Calculations on an O vacancy near the interface of amorphous Al2O3 on bixbyite In2O3(001) (0.0 Å into the amorphous Al2O3 from interface 2, at a site bonded to 2 Al + 2 In) with r2SCAN (remark: one site in one model; shallow levels aren't counted; includes a wider rearrangement of the stack; a lower structure may be missing) yield an equilibrium charge state at any Fermi energy within the band gap of bixbyite-phase In2O3 of 2 e.